First-principles data

In4Al3GaS6Se2, two-dimensional crystal by DFT (PBEsol) -> enthalpy of mixing from the two-dimensional end members In2Ga2S3Se and In2Al2S3Se of the same structure type 4.909 meV/atom
In4AlGa3S6Se2, two-dimensional crystal by TPSS (remark: doubtful: it includes the strain energy of another functional's geometry) -> enthalpy of mixing from the two-dimensional end members In2Ga2S3Se and In2Al2S3Se of the same structure type -3.260 meV/atom